Cd4HgSeTe4 (0 1 0) [Cm] (6.8 Å film) was studied in HSE06 hybrid DFT, where its ionization potential (IP) equals 5.72 eV.

Ag2SiTe3 (0 1 0) [Cmc2_1] (7.6 Å film) was studied in DFT (PBEsol), where its ionization potential (IP) equals 5.00 eV.

Within HSE06+D3(BJ), a nanosheet of W2S3Te [C2/m] (1 layer) (remark: doubtful) is found to have an ionization potential (IP) of 6.21 eV.

A nanosheet of Mg3Sn5O8 [Cmm2] (2 layers) was studied in rev-vdW-DF2 (remark: doubtful), where its ionization potential (IP) equals 4.89 eV.

The (110) surface of Sr3BeN2O [P4/mmm] (13.2 Å film) was studied in HSE06 hybrid DFT, where its ionization potential (IP) equals 3.29 eV.

CuV2O6 (1 1 0) [P-1] (12.8 Å film) was studied in DFT (PBEsol), where its ionization potential (IP) equals 7.70 eV.

Within HSE06 hybrid DFT, CeS2 (1 0 0) [P4/nmm] (16.0 Å film) (remark: doubtful: this k-mesh is coarse for a metal) is found to have an ionization potential (IP) of 6.83 eV.

KAl2NbO6 (0 0 1) [C2/c] (8.5 Å film) was studied in TASK, where its ionization potential (IP) equals 6.11 eV.

Within DFT (PBEsol), Bi2Ti2O7 (1 1 0) [C2/m] (5.6 Å film) is found to have an ionization potential (IP) of 6.71 eV.

SrCaO2 (1 1 0) [P4/mmm] (12.4 Å film) was studied in DFT (PBEsol), where its ionization potential (IP) equals 3.67 eV.

Within r2SCAN+rVV10, LaNiBi (1 1 0) [F-43m] (9.4 Å film) is found to have an ionization potential (IP) of 3.42 eV.

The (010) surface of HgTl2SnI4 [C2/m] (4.6 Å film) was studied in r2SCAN meta-GGA, where its ionization potential (IP) equals 5.75 eV.

Within HSE06 hybrid DFT, K3VO4 (1 0 0) [I-42m] (11.1 Å film) is found to have an ionization potential (IP) of 5.51 eV.

Within BLYP+D3, LiLa2O3H (0 1 0) [Immm] (7.5 Å film) is found to have an ionization potential (IP) of 4.11 eV.

δ-Y4Zr3O12 (0001) (8.8 Å film) was studied in DFT-LDA, where its ionization potential (IP) equals 7.07 eV.

Within r2SCAN+D3(BJ), orthorhombic antiperovskite Ba3GeO (0 0 1) (3.7 Å film) is found to have an ionization potential (IP) of 2.10 eV.

Within HSEsol, the (101) surface of Zn2GeTe4 [I-42m] (10.6 Å film) is found to have an ionization potential (IP) of 5.74 eV.

In3GaN2As2 (0 1 0) [Cm] (7.7 Å film) was studied in r2SCAN meta-GGA, where its ionization potential (IP) equals 5.20 eV.

Within r2SCAN meta-GGA, the (100) surface of RuAsSe [P21/c] (11.2 Å film) is found to have an ionization potential (IP) of 5.19 eV.

Experimentally, AgCl (Fm-3m) has an ionisation energy of 6 eV (photoemission threshold). Within HSE06 hybrid DFT, the (11-20) surface of AgCl [R3m] (10.4 Å film) is found to have an ionization potential (IP) of 7.31 eV.

Within TASK, the (11-20) surface of MgPb4S2Se3 [R3m] (6.2 Å film) (remark: doubtful: the cells may differ in a second way, such as a distortion that only some of them made, so their differences needn't come from the stated change) is found to have an ionization potential (IP) of 4.58 eV.

K2MnI5 (1 0 0) [I4mm] (12.5 Å film) was studied in HISS, where its ionization potential (IP) equals 6.75 eV.

Within DFT (PBEsol), YH2Cl (11-20) [P6/mmm] (11.4 Å film) is found to have an ionization potential (IP) of 4.68 eV.

BaMo2F8 (0 1 0) [Immm] (4.2 Å film) was studied in WC (remark: not the ground state), where its ionization potential (IP) equals 4.73 eV.